Relaxed structures from a DFT study of HfCp(NMe2)3 adsorbed on Si(100)-(2×1), with one NH2 and one H on each dimer, and every NH2 on the same side of the row

They can include metastable forms and reference structures, such as a clean host or a free molecule. Learned potentials proposed many of the starting structures, and made any amorphous part.

A slab (C11H51HfN7Si56), relaxed in r2SCAN+rVV10 with the first 32 atoms held:
126
Lattice="10.8715 0 0 0 10.8715 0 0 0 35" pbc="T T F"
H 0.806 0.806 5.006
H 6.239 0.804 5
H 1.912 1.912 5.006
H 7.35 1.914 5
H 3.524 3.524 5.006
H 8.957 3.522 5
H 4.63 4.63 5.006
H 10.068 4.632 5
H 0.804 6.239 5
H 6.242 6.242 5.006
H 7.348 7.348 5.006
H 1.914 7.35 5
H 3.522 8.957 5
H 8.959 8.959 5.006
H 4.632 10.068 5
H 10.066 10.066 5.006
Si 0 0 5.928
Si 5.436 0 5.928
Si 2.718 2.718 5.928
Si 8.154 2.718 5.928
Si 0 5.436 5.928
Si 5.436 5.436 5.928
Si 2.718 8.154 5.928
Si 8.154 8.154 5.928
Si 4.077 1.359 7.287
Si 9.513 1.359 7.287
Si 1.359 4.077 7.287
Si 6.795 4.077 7.287
Si 4.077 6.795 7.287
Si 9.513 6.795 7.287
Si 1.359 9.513 7.287
Si 6.795 9.513 7.287
Si 8.13 0.027 8.645
Si 5.457 2.702 8.644
Si 10.848 2.741 8.644
Si 8.17 5.415 8.644
Si 2.696 5.459 8.647
Si 0.027 8.132 8.64
Si 5.413 8.176 8.645
Si 2.743 10.844 8.641
Si 1.362 1.354 9.912
Si 4.082 4.085 9.93
Si 6.786 6.791 9.927
Si 9.517 9.514 9.912
Si 6.792 1.368 10.081
Si 9.505 4.077 10.08
Si 1.362 6.798 10.082
Si 4.075 9.508 10.085
Si 2.729 2.702 11.227
Si 8.167 8.146 11.224
Si 0.008 10.866 11.231
Si 5.427 5.447 11.27
Si 8.148 2.723 11.49
Si 10.869 5.433 11.468
Si 2.73 8.14 11.493
Si 5.442 10.869 11.473
Si 9.593 1.285 12.714
Si 4.008 1.419 12.73
Si 1.432 3.994 12.689
Si 9.441 6.86 12.723
Si 6.896 9.45 12.697
Si 1.294 9.58 12.718
Si 6.723 4.161 12.752
Si 4.148 6.726 12.786
Si 2.192 0.516 13.926
Si 0.479 2.248 13.948
Si 4.919 3.222 13.944
Si 10.37 8.653 13.927
Si 3.186 4.897 13.975
Si 7.645 5.965 13.963
Si 5.961 7.71 13.972
Si 8.682 10.376 13.955
H 2.564 0.125 15.327
H 10.746 8.279 15.329
H 5.269 2.873 15.359
H 8.049 5.598 15.356
N 10.837 2.824 15.499
N 8.39 0.003 15.598
N 2.634 5.095 15.618
N 5.699 8.373 15.569
H 5.259 9.286 15.586
H 7.94 0.903 15.713
H 2.029 5.883 15.812
H 0.605 3.453 15.968
H 10.435 2.162 16.149
H 5.58 0.801 16.246
H 7.919 10.199 16.189
H 5.419 5.682 16.297
H 5.271 7.787 16.273
H 3.292 4.96 16.382
H 7.349 2.372 17.123
H 6.338 4.434 17.122
H 4.135 0.528 17.217
H 2.2 1.86 17.154
C 5.207 0.706 17.279
C 5.752 5.338 17.292
H 3.55 6.818 17.584
H 6.426 6.109 17.694
H 5.686 10.683 17.711
H 1.552 4.313 18.002
N 5.505 1.885 18.06
C 6.946 2.093 18.11
C 2.224 2.2 18.18
N 4.63 5.087 18.178
H 7.47 1.182 18.433
C 3.933 6.318 18.489
C 1.875 3.495 18.629
H 7.203 2.894 18.808
H 4.598 7.038 18.991
Hf 4.367 3.253 19.072
H 3.083 6.136 19.149
H 2.941 0.41 19.301
C 2.611 1.438 19.311
C 2.061 3.539 20.029
C 2.513 2.265 20.452
N 5.502 3.525 20.747
H 1.893 4.393 20.671
H 5.748 5.603 20.674
H 5.488 1.456 21.125
C 5.965 4.762 21.333
H 2.752 1.984 21.467
H 7.053 4.739 21.503
C 5.814 2.391 21.591
H 6.898 2.307 21.764
H 5.494 4.96 22.308
H 5.331 2.46 22.579

A slab (C11H51HfN7Si56), relaxed in r2SCAN+rVV10 with the first 32 atoms held:
126
Lattice="10.8715 0 0 0 10.8715 0 0 0 35" pbc="T T F"
H 0.806 0.806 5.006
H 6.239 0.804 5
H 1.912 1.912 5.006
H 7.35 1.914 5
H 3.524 3.524 5.006
H 8.957 3.522 5
H 4.63 4.63 5.006
H 10.068 4.632 5
H 0.804 6.239 5
H 6.242 6.242 5.006
H 7.348 7.348 5.006
H 1.914 7.35 5
H 3.522 8.957 5
H 8.959 8.959 5.006
H 4.632 10.068 5
H 10.066 10.066 5.006
Si 0 0 5.928
Si 5.436 0 5.928
Si 2.718 2.718 5.928
Si 8.154 2.718 5.928
Si 0 5.436 5.928
Si 5.436 5.436 5.928
Si 2.718 8.154 5.928
Si 8.154 8.154 5.928
Si 4.077 1.359 7.287
Si 9.513 1.359 7.287
Si 1.359 4.077 7.287
Si 6.795 4.077 7.287
Si 4.077 6.795 7.287
Si 9.513 6.795 7.287
Si 1.359 9.513 7.287
Si 6.795 9.513 7.287
Si 8.132 0.022 8.644
Si 5.459 2.699 8.643
Si 10.848 2.744 8.643
Si 8.173 5.415 8.643
Si 2.694 5.46 8.644
Si 0.024 8.133 8.644
Si 5.415 8.176 8.646
Si 2.742 10.845 8.64
Si 1.359 1.355 9.909
Si 4.082 4.085 9.921
Si 6.795 6.793 9.927
Si 9.513 9.511 9.921
Si 6.794 1.36 10.079
Si 9.511 4.083 10.081
Si 1.362 6.801 10.083
Si 4.075 9.508 10.082
Si 0.005 -0.001 11.234
Si 2.731 2.703 11.219
Si 8.166 8.143 11.243
Si 5.431 5.445 11.253
Si 8.155 2.719 11.476
Si 0.001 5.443 11.479
Si 2.728 8.144 11.492
Si 5.444 10.86 11.473
Si 9.591 1.291 12.718
Si 4.011 1.419 12.716
Si 1.434 3.989 12.686
Si 6.728 4.151 12.724
Si 6.881 9.436 12.717
Si 1.291 9.588 12.719
Si 4.155 6.725 12.767
Si 9.452 6.871 12.752
Si 2.198 0.525 13.92
Si 4.934 3.217 13.926
Si 3.201 4.895 13.942
Si 0.483 2.25 13.952
Si 7.65 5.936 13.952
Si 5.97 7.669 13.989
Si 10.369 8.686 13.954
Si 8.651 10.397 13.964
H 2.586 0.146 15.317
H 5.299 2.845 15.333
H 10.795 8.341 15.348
H 7.997 5.545 15.354
N 10.834 2.823 15.503
N 8.27 0.066 15.58
H 7.748 0.934 15.627
N 2.643 5.123 15.584
N 5.741 8.18 15.642
H 1.782 5.649 15.677
H 5.053 8.903 15.815
H 10.296 2.186 16.075
H 0.657 3.305 16.061
H 3.32 5.505 16.232
H 7.805 10.25 16.162
H 10.373 6.116 16.275
H 5.63 7.464 16.348
H 2.348 7.899 16.307
H 8.797 7.957 16.57
H 0.442 10.604 17.048
C 2.663 8.066 17.328
C 10.477 6.108 17.372
H 2.873 10.28 17.412
H 0.571 5.668 17.628
H 9.995 0.701 17.684
H 9.698 5.426 17.747
C 9.002 7.945 17.652
C 0.12 0.302 17.926
N 10.332 7.434 17.938
C 2.938 9.324 17.909
H 0.809 1.155 18.046
H 8.889 8.96 18.037
H 8.227 7.311 18.11
H 2.707 6.011 18.223
C 2.852 7.076 18.328
Hf 0.827 8.458 19.062
N 0.065 10.341 19.11
C 3.298 9.114 19.263
C 3.247 7.728 19.52
H 9.389 0.574 20.024
H 3.558 9.887 19.972
C 10.402 0.201 20.237
H 9.651 6.57 20.421
H 0.148 1.079 20.484
H 3.452 7.245 20.463
N 0.382 7.816 20.943
H 10.348 10.431 21.117
C 10.215 6.873 21.304
H 10.634 5.968 21.772
H 1.903 8.955 21.854
H 9.512 7.311 22.027
C 1.136 8.22 22.111
H 1.634 7.366 22.597
H 0.482 8.683 22.866

A slab (C11H51HfN7Si56), relaxed in r2SCAN+rVV10 with the first 32 atoms held:
126
Lattice="10.8715 0 0 0 10.8715 0 0 0 35" pbc="T T F"
H 0.806 0.806 5.006
H 6.239 0.804 5
H 1.912 1.912 5.006
H 7.35 1.914 5
H 3.524 3.524 5.006
H 8.957 3.522 5
H 4.63 4.63 5.006
H 10.068 4.632 5
H 0.804 6.239 5
H 6.242 6.242 5.006
H 7.348 7.348 5.006
H 1.914 7.35 5
H 3.522 8.957 5
H 8.959 8.959 5.006
H 4.632 10.068 5
H 10.066 10.066 5.006
Si 0 0 5.928
Si 5.436 0 5.928
Si 2.718 2.718 5.928
Si 8.154 2.718 5.928
Si 0 5.436 5.928
Si 5.436 5.436 5.928
Si 2.718 8.154 5.928
Si 8.154 8.154 5.928
Si 4.077 1.359 7.287
Si 9.513 1.359 7.287
Si 1.359 4.077 7.287
Si 6.795 4.077 7.287
Si 4.077 6.795 7.287
Si 9.513 6.795 7.287
Si 1.359 9.513 7.287
Si 6.795 9.513 7.287
Si 8.129 0.023 8.645
Si 5.455 2.693 8.642
Si 10.85 2.74 8.644
Si 8.175 5.419 8.644
Si 2.693 5.461 8.644
Si 0.018 8.13 8.643
Si 5.411 8.18 8.644
Si 2.744 10.852 8.644
Si 1.365 1.363 9.921
Si 4.073 4.075 9.917
Si 6.796 6.804 9.921
Si 9.504 9.506 9.921
Si 6.785 1.353 10.082
Si 9.511 4.079 10.076
Si 1.356 6.799 10.081
Si 4.082 9.52 10.085
Si 2.72 2.722 11.25
Si 5.446 5.426 11.223
Si 0.015 10.853 11.22
Si 8.137 8.167 11.258
Si 8.152 2.711 11.463
Si -0.001 5.435 11.478
Si 2.722 8.158 11.475
Si 5.443 10.863 11.502
Si 9.597 1.279 12.676
Si 4.005 1.433 12.735
Si 1.432 4.017 12.739
Si 6.722 4.137 12.717
Si 4.153 6.714 12.694
Si 9.436 6.866 12.717
Si 1.296 9.584 12.734
Si 6.867 9.444 12.788
Si 2.191 0.531 13.939
Si 0.469 2.237 13.943
Si 4.91 3.249 13.93
Si 7.648 5.931 13.931
Si 10.374 8.643 13.937
Si 3.201 4.981 13.971
Si 5.918 7.611 13.972
Si 8.711 10.389 13.964
H 2.57 0.184 15.344
H 5.307 2.896 15.331
H 8.02 5.558 15.336
H 10.72 8.242 15.335
N 2.733 5.585 15.526
N 8.527 0.078 15.612
N 0.022 2.714 15.561
N 5.363 7.8 15.619
H 10.52 3.649 15.66
H 7.829 0.796 15.758
H 4.609 8.458 15.772
H 10.281 2.054 16.03
H 3.431 6.157 15.99
H 2.31 4.948 16.189
H 6.061 7.928 16.34
H 2.276 8.913 16.28
H 8.414 10.245 16.33
H 0.459 10.513 16.343
H 4.485 0.721 16.404
H 5.782 10.395 16.401
H 2.405 2.644 16.707
C 5.354 0.366 16.967
H 6.101 1.18 16.956
C 2.365 8.992 17.377
C 0.56 10.513 17.44
H 3.404 8.802 17.656
H 0.178 0.592 17.807
C 2.606 2.743 17.764
H 1.747 8.18 17.793
H 10.769 9.717 17.815
H 4.805 3.073 17.873
N 1.929 10.294 17.853
N 4.995 10.858 18.314
C 3.86 2.958 18.383
H 6.525 9.423 18.543
H 0.571 2.503 18.634
C 1.629 2.645 18.787
Hf 3.171 0.621 18.981
C 6.128 10.329 19.032
H 6.96 0.179 19.081
C 3.659 2.978 19.784
C 2.279 2.788 20.031
H 2.961 8.815 19.985
H 5.849 10.066 20.052
H 4.43 3.106 20.53
N 3.197 10.722 20.869
H 1.805 2.745 21
C 3.033 9.28 20.97
H 3.884 8.819 21.494
H 2.122 9.014 21.527
H 3.475 1.501 22.141
C 3.311 0.426 22.189
H 4.152 10.856 22.744
H 2.405 0.245 22.789

A slab (C11H51HfN7Si56), relaxed in r2SCAN+rVV10 with the first 32 atoms held:
126
Lattice="10.8715 0 0 0 10.8715 0 0 0 35" pbc="T T F"
H 0.806 0.806 5.006
H 6.239 0.804 5
H 1.912 1.912 5.006
H 7.35 1.914 5
H 3.524 3.524 5.006
H 8.957 3.522 5
H 4.63 4.63 5.006
H 10.068 4.632 5
H 0.804 6.239 5
H 6.242 6.242 5.006
H 7.348 7.348 5.006
H 1.914 7.35 5
H 3.522 8.957 5
H 8.959 8.959 5.006
H 4.632 10.068 5
H 10.066 10.066 5.006
Si 0 0 5.928
Si 5.436 0 5.928
Si 2.718 2.718 5.928
Si 8.154 2.718 5.928
Si 0 5.436 5.928
Si 5.436 5.436 5.928
Si 2.718 8.154 5.928
Si 8.154 8.154 5.928
Si 4.077 1.359 7.287
Si 9.513 1.359 7.287
Si 1.359 4.077 7.287
Si 6.795 4.077 7.287
Si 4.077 6.795 7.287
Si 9.513 6.795 7.287
Si 1.359 9.513 7.287
Si 6.795 9.513 7.287
Si 8.129 0.024 8.645
Si 5.458 2.691 8.64
Si 10.85 2.742 8.646
Si 8.179 5.415 8.644
Si 2.695 5.459 8.643
Si 0.018 8.133 8.643
Si 5.414 8.179 8.646
Si 2.743 10.852 8.644
Si 1.364 1.363 9.921
Si 4.075 4.069 9.913
Si 6.801 6.799 9.92
Si 9.507 9.511 9.924
Si 6.791 1.359 10.084
Si 9.513 4.078 10.084
Si 1.357 6.798 10.077
Si 4.082 9.522 10.084
Si 2.723 2.718 11.248
Si 5.451 5.414 11.217
Si 0.01 10.865 11.23
Si 8.15 8.159 11.254
Si 5.443 0.001 11.498
Si 8.157 2.71 11.478
Si 0.008 5.434 11.48
Si 2.721 8.155 11.468
Si 9.606 1.289 12.71
Si 4.007 1.436 12.743
Si 1.447 4.018 12.736
Si 6.733 4.149 12.729
Si 4.168 6.715 12.675
Si 9.446 6.864 12.725
Si 1.298 9.588 12.724
Si 6.88 9.454 12.76
Si 2.201 0.516 13.946
Si 7.638 5.962 13.931
Si 5.899 7.67 13.948
Si 10.376 8.657 13.935
Si 0.507 2.238 13.965
Si 4.931 3.24 13.951
Si 3.244 4.971 13.961
Si 8.689 10.396 13.979
H 8.023 5.572 15.329
H 10.786 8.255 15.319
H 2.559 0.148 15.35
H 5.309 2.874 15.356
N 5.207 8.086 15.469
N 8.415 0.095 15.602
N 0.163 2.721 15.606
N 2.941 5.534 15.597
H 7.861 0.939 15.675
H 10.547 3.602 15.711
H 2.282 6.303 15.656
H 4.597 7.391 15.881
H 10.565 2.021 16.17
H 2.641 4.815 16.247
H 5.656 8.647 16.182
H 5.13 0.138 16.303
H 8.118 10.318 16.327
H 3.332 9.344 16.927
H 9.907 9.34 17.26
C 5.287 0.259 17.387
H 6.324 0.569 17.546
H 7.16 6.433 17.509
H 9.023 7.862 17.648
H 4.639 1.085 17.716
H 4.555 6.731 17.996
C 3.59 9.565 17.971
H 9.23 0.566 18.11
C 9.383 8.804 18.062
N 4.992 9.908 18.118
H 2.95 10.402 18.291
C 6.721 6.62 18.479
H 3.33 8.699 18.582
N 8.294 9.601 18.6
C 5.341 6.783 18.733
H 10.136 8.577 18.834
C 8.814 0.04 18.981
Hf 6.427 9.038 19.287
H 8.032 0.662 19.419
C 7.409 6.743 19.71
H 9.623 10.818 19.722
H 8.478 6.678 19.85
C 5.174 7.021 20.116
H 4.463 0.339 20.48
H 4.238 7.2 20.625
C 6.454 6.991 20.723
N 6.264 10.242 20.921
C 5.189 0.265 21.289
H 5.569 1.277 21.502
H 8.079 9.488 21.674
H 6.661 7.144 21.771
C 7.255 10.145 21.972
H 7.691 0.256 22.203
H 4.663 10.796 22.195
H 6.832 9.749 22.909

A slab (C11H51HfN7Si56), relaxed in r2SCAN+rVV10 with the first 32 atoms held:
126
Lattice="10.8715 0 0 0 10.8715 0 0 0 35" pbc="T T F"
H 0.806 0.806 5.006
H 6.239 0.804 5
H 1.912 1.912 5.006
H 7.35 1.914 5
H 3.524 3.524 5.006
H 8.957 3.522 5
H 4.63 4.63 5.006
H 10.068 4.632 5
H 0.804 6.239 5
H 6.242 6.242 5.006
H 7.348 7.348 5.006
H 1.914 7.35 5
H 3.522 8.957 5
H 8.959 8.959 5.006
H 4.632 10.068 5
H 10.066 10.066 5.006
Si 0 0 5.928
Si 5.436 0 5.928
Si 2.718 2.718 5.928
Si 8.154 2.718 5.928
Si 0 5.436 5.928
Si 5.436 5.436 5.928
Si 2.718 8.154 5.928
Si 8.154 8.154 5.928
Si 4.077 1.359 7.287
Si 9.513 1.359 7.287
Si 1.359 4.077 7.287
Si 6.795 4.077 7.287
Si 4.077 6.795 7.287
Si 9.513 6.795 7.287
Si 1.359 9.513 7.287
Si 6.795 9.513 7.287
Si 8.131 0.023 8.645
Si 5.46 2.698 8.644
Si 10.847 2.744 8.642
Si 8.173 5.414 8.643
Si 2.695 5.461 8.645
Si 0.024 8.134 8.644
Si 5.415 8.176 8.646
Si 2.742 10.844 8.641
Si 1.358 1.355 9.908
Si 4.082 4.084 9.919
Si 6.795 6.794 9.927
Si 9.513 9.512 9.923
Si 6.794 1.36 10.082
Si 9.509 4.08 10.08
Si 1.361 6.801 10.084
Si 4.077 9.51 10.083
Si 0 0.006 11.235
Si 2.729 2.704 11.215
Si 8.165 8.144 11.244
Si 5.433 5.443 11.253
Si 8.156 2.716 11.481
Si 0.002 5.438 11.474
Si 2.728 8.149 11.491
Si 5.443 10.861 11.479
Si 9.599 1.3 12.731
Si 4.01 1.428 12.716
Si 1.453 4.005 12.683
Si 6.725 4.149 12.727
Si 9.454 6.866 12.745
Si 6.889 9.441 12.723
Si 1.289 9.592 12.718
Si 4.168 6.739 12.762
Si 2.202 0.524 13.928
Si 4.925 3.223 13.933
Si 3.219 4.933 13.948
Si 7.652 5.937 13.95
Si 10.373 8.678 13.948
Si 0.519 2.258 13.955
Si 5.976 7.678 13.998
Si 8.665 10.395 13.97
H 2.586 0.152 15.326
H 5.293 2.843 15.335
H 8.023 5.54 15.347
H 10.804 8.335 15.341
N 8.308 0.022 15.6
N 0.222 2.809 15.588
N 2.795 5.345 15.591
N 5.73 8.193 15.642
H 7.802 0.894 15.695
H 10.584 3.682 15.665
H 2.276 6.21 15.69
H 5.184 9.035 15.78
H 2.277 4.613 16.069
H 10.673 2.135 16.216
H 2.428 8.548 16.232
H 7.87 10.192 16.185
H 5.393 7.497 16.297
H 10.637 6.119 16.359
H 8.911 7.855 16.623
H 0.261 10.793 17.242
C 2.762 8.619 17.259
C 10.747 6.156 17.458
H 2.725 10.816 17.627
H 0.878 5.806 17.714
C 9.136 7.884 17.701
H 3.129 6.496 17.836
H 10.031 5.429 17.874
H 9.75 0.707 17.989
N 10.505 7.485 17.975
C 2.918 9.819 17.991
C 3.112 7.54 18.111
H 8.952 8.895 18.068
C 10.788 0.391 18.17
H 8.419 7.204 18.187
H 0.521 1.298 18.339
Hf 0.973 8.573 19.079
C 3.363 9.483 19.292
N 10.865 10.342 19.285
C 3.483 8.079 19.365
H 3.564 10.186 20.088
H 3.792 7.509 20.228
H 9.25 0.328 20.337
H 9.984 6.536 20.415
C 10.305 0.055 20.484
H 10.836 0.975 20.776
N 0.722 7.779 20.939
C 10.591 6.788 21.284
H 10.36 10.22 21.313
H 0.181 5.864 21.664
H 2.262 8.878 21.866
H 9.921 7.16 22.074
C 1.525 8.107 22.098
H 2.064 7.228 22.486
H 0.899 8.487 22.918

A slab (C11H51HfN7Si56), relaxed in r2SCAN+rVV10 with the first 32 atoms held:
126
Lattice="10.8715 0 0 0 10.8715 0 0 0 35" pbc="T T F"
H 0.806 0.806 5.006
H 6.239 0.804 5
H 1.912 1.912 5.006
H 7.35 1.914 5
H 3.524 3.524 5.006
H 8.957 3.522 5
H 4.63 4.63 5.006
H 10.068 4.632 5
H 0.804 6.239 5
H 6.242 6.242 5.006
H 7.348 7.348 5.006
H 1.914 7.35 5
H 3.522 8.957 5
H 8.959 8.959 5.006
H 4.632 10.068 5
H 10.066 10.066 5.006
Si 0 0 5.928
Si 5.436 0 5.928
Si 2.718 2.718 5.928
Si 8.154 2.718 5.928
Si 0 5.436 5.928
Si 5.436 5.436 5.928
Si 2.718 8.154 5.928
Si 8.154 8.154 5.928
Si 4.077 1.359 7.287
Si 9.513 1.359 7.287
Si 1.359 4.077 7.287
Si 6.795 4.077 7.287
Si 4.077 6.795 7.287
Si 9.513 6.795 7.287
Si 1.359 9.513 7.287
Si 6.795 9.513 7.287
Si 8.135 0.022 8.643
Si 5.457 2.697 8.644
Si 10.848 2.742 8.646
Si 8.179 5.41 8.643
Si 2.692 5.461 8.642
Si 0.024 8.129 8.644
Si 5.413 8.177 8.643
Si 2.736 10.853 8.644
Si 1.356 1.363 9.927
Si 4.073 4.081 9.917
Si 6.796 6.791 9.914
Si 9.517 9.512 9.921
Si 6.803 1.364 10.076
Si 9.516 4.079 10.088
Si 1.354 6.788 10.086
Si 4.071 9.511 10.076
Si 2.714 2.729 11.241
Si 5.437 5.435 11.232
Si 8.164 8.139 11.23
Si 0.004 10.867 11.247
Si 8.165 2.714 11.486
Si 0.006 5.425 11.5
Si 2.719 8.143 11.477
Si 5.444 10.869 11.458
Si 9.607 1.294 12.742
Si 4.021 1.435 12.696
Si 6.725 4.151 12.72
Si 4.163 6.729 12.723
Si 9.444 6.867 12.741
Si 6.881 9.443 12.695
Si 1.291 9.572 12.73
Si 1.448 4.009 12.762
Si 2.25 0.493 13.912
Si 4.935 3.219 13.931
Si 7.627 5.954 13.937
Si 10.348 8.678 13.947
Si 0.546 2.2 13.988
Si 3.257 4.953 13.981
Si 5.945 7.688 13.957
Si 8.637 10.395 13.957
H 2.694 0.139 15.295
H 5.314 2.831 15.328
H 7.966 5.564 15.342
H 10.717 8.315 15.35
N 3.015 5.451 15.632
N 5.632 8.218 15.595
N 8.179 10.858 15.577
H 7.942 0.959 15.719
N 0.277 2.605 15.657
H 5.039 9.037 15.672
H 2.449 6.277 15.787
H 10.616 3.438 15.867
H 7.469 10.273 16.004
H 0.077 5.443 16.114
H 5.262 7.505 16.215
H 2.13 8.595 16.191
H 10.857 1.854 16.27
H 2.709 4.729 16.274
H 0.5 10.474 16.374
H 9.813 6.671 16.645
C 10.32 5.759 16.966
H 9.542 4.989 17.113
C 2.229 8.642 17.289
H 3.081 9.306 17.506
C 0.711 10.464 17.456
H 1.559 0.274 17.62
H 2.487 7.643 17.653
H 8.744 9.632 17.761
H 1.44 4.268 17.856
N 1.012 9.131 17.919
H 10.711 0 17.967
N 0.231 5.981 18.158
H 7.99 7.09 18.159
C 0.831 4.755 18.633
C 8.81 9.087 18.692
H 0.071 4.011 18.93
C 8.426 7.745 18.898
Hf 0.088 7.781 19.144
H 1.473 4.949 19.493
C 9.345 9.579 19.909
H 2.897 8.892 20.021
H 9.739 10.57 20.078
C 8.729 7.403 20.239
N 1.443 7.512 20.638
H 8.557 6.44 20.7
C 2.688 8.22 20.854
C 9.285 8.542 20.868
H 3.533 7.524 20.954
H 0.2 6.101 21.586
C 1.14 6.637 21.75
H 2.656 8.823 21.774
H 1.924 5.878 21.89
H 9.626 8.602 21.89
H 1.051 7.19 22.698
